Calculations on MgAs2 in I4122 with DFT-r2SCAN yield a ΔE<sub>f</sub> of -0.43 eV atom⁻¹.

Calculations on Cu<sub>2</sub>Pt<sub>2</sub>AsPS<sub>4</sub> in Cm with DFT (LDA) yield a ΔE<sub>f</sub> of -0.55 eV atom⁻¹.

With BEEF-vdW, we obtain for ZnFe<sub>6</sub>Ge in P4/mmm a ΔE<sub>f</sub> of -0.05 eV atom⁻¹.

With DFT (LDA), we obtain for Ga<sub>3</sub>AlP<sub>2</sub>Sb<sub>2</sub> in Pm a ΔE<sub>f</sub> of -0.26 eV atom⁻¹.

With DFT-r2SCAN, we obtain for BiAuCaSr in F-43m a ΔE<sub>f</sub> of -0.94 eV atom⁻¹.

With r2SCAN+D4, we obtain for NaSbO<sub>2</sub> in C2/c a ΔE<sub>f</sub> of -1.64 eV atom⁻¹.

Calculations on AuRbCsP in Ama2 with AM05 (remark: doubtful: it includes the strain energy of another functional's geometry) yield a ΔE<sub>f</sub> of -0.41 eV atom⁻¹.

With DFT-HSE06, we obtain for MoSi in P2<sub>1</sub>3 (remark: doubtful: it includes the strain energy of another functional's geometry) a ΔE<sub>f</sub> of -0.35 eV atom⁻¹.